Simulation summary

We ran HSE06 on monoclinic Ag4PtRh4Pd3 in #8 and found that its volume is 15 Å³ per atom.